DFT results

Ti$_{2}$FeIrCo$_{2}$Al$_{2}$ [P-4m2] by DFT (PBEsol) -> transverse wave speed c$_{T}$ in a polycrystalline solid 3.207 km/s, Debye temperature from elastic wave velocities 460.8 K
MnFe2PdNi2 [Pmmm], at 3 GPa by r2SCAN meta-GGA -> DOS within ~0.4 eV of E$_{F}$ 0.612 states/eV per atom, maximum local spin moment 3.508 μ_B
CdHfRh4Zn2 [P4/mmm] by r2SCAN meta-GGA -> DOS within ~0.2 eV of E$_{F}$ 0.354 states/eV per atom
CaPd$_{2}$Sn$_{2}$ [I4/mmm] by PET-OMat-S (machine-learned potential) (remark: without LO-TO splitting) -> highest phonon wavenumber at q = 0 (without LO–TO splitting) 182 cm⁻¹
NaNdO$_{2}$ [R-3m] by SevenNet-l3i5 (machine-learned potential) -> lowest optical phonon frequency at Γ (imaginary shown as negative) 103.4 cm⁻¹
Ga$_{3}$PBi$_{2}$ [P4/mmm] by WC -> DOS within ~0.2 eV of E$_{F}$ 0.449 states/eV per atom
gamma-GeTe [Pnma], at 4 GPa by LAK -> reflectance R at λ = 589 nm 79.17 %, optical constant n at 193 nm 1.673, extinction coefficient k at 193 nm 1.478; vs observed: GeTe (distorted rock-salt, R3m) at ambient pressure: refractive index 6 (electronic part, low-frequency (long-wavelength) limit)
CuNiAl$_{12}$ [R-3], -1% uniaxial strain along [11-20] by r2SCAN meta-GGA -> DOS within ~0.4 eV of E$_{F}$ 0.376 states/eV per atom